{"compound": "SrCuO2", "space_group": "Cmcm", "system": "-1.5% biaxial strain in the (001) plane", "method": "DFT (PBEsol)", "DOS within ~0.2 eV of EF [states/eV per atom]": 0.174}
{"compound": "Sn₂PtS₅Se", "system": "sheet", "method": "DFT (PBE)", "remark": "doubtful", "EA [eV]": 4.7}